First-principles data

crystal	space group	case	method	remark	top zone-centre optical mode [1/cm]
WNb3O8	Pm-3m	+0.8% uniaxial strain along [111]	r2SCAN	without LO-TO splitting	551
AlCaLa2	P4/mmm	-	PBEsol	doubtful: it relaxed to a cell whose proportions differ from the given one's by over 8%; without LO-TO splitting	215
Ti2Lu2O7	C2/m	+3% uniaxial strain along [001], other dimensions held	r2SCAN	without LO-TO splitting	829
VCr3B2	Fmm2	+0.8% uniaxial strain along [001]	PET-OMat-S (machine-learned potential)	without LO-TO splitting	639
Ca2AgAs	Fm-3m	-	r2SCAN	without LO-TO splitting	188
TlBaS6I	P-6m2	-	r2SCAN	without LO-TO splitting	643
SrLiP	P4/nmm	-	HSE06	without LO-TO splitting	416
SnPd5	C2/m	-	PET-OMat-S (machine-learned potential)	without LO-TO splitting	201